Formula  Space group  Theory  Result
Mg₂ZrIn₃  No. 65  r2SCAN meta-GGA  free-carrier plasma frequency 4.01 eV; root mean square (RMS) electron velocity on the Fermi surface 6.59 ×10⁵ m/s; resistivity–mean free path product (ρλ) 21.2 ×10⁻¹⁶ Ω m²; minimum plasma energy ħω_p 3.59 eV; maximum plasma energy ħω_p 4.63 eV; ρ × λ (best axis) 16.7 ×10⁻¹⁶ Ω m²
jalpaite Ag₃CuS₂  -  r2SCAN meta-GGA  electric field gradient Vzz at Cu -7.98 ×10²¹ V/m²; quadrupole asymmetry parameter for copper 0.09; Cu quadrupolar coupling magnitude 42.4 MHz; position of the highest-frequency peak in the copper NQR spectrum 21.2 MHz; electric field gradient Vzz at S -4.00 ×10²¹ V/m²; quadrupole asymmetry parameter for sulfur 0.61
Fr₃RuH₇  No. 42  r2SCAN meta-GGA  mean net atomic charge of Fr from Bader analysis 0.79 e; mean net atomic charge of Ru from Bader analysis 0.43 e; mean net atomic charge of H from Bader analysis -0.40 e
GeSb  No. 12  r2SCAN+rVV10  ΔHf 0.1 eV/atom